First-principles data

With HSE06 hybrid DFT, we obtain for Al on Mg's site next to a vacancy of Mg in MgO (Fm-3m) (charge 0, spin 1/2, about Cs symmetry, nucleus: Mg with 6 O at 2.03 to 2.15 Å, 2.15 Å from the atom with the most spin, mean of 2 alike) (remark: HSE06, which gave the structure, may spread the hole too far; its structure isn't quite that of the measured centre; the isotropic part lacks core polarization) an isotropic ²⁵Mg hyperfine coupling a of 2.18 MHz and an axial ²⁵Mg hyperfine coupling b (A∥ = a + 2b) of -0.23 MHz.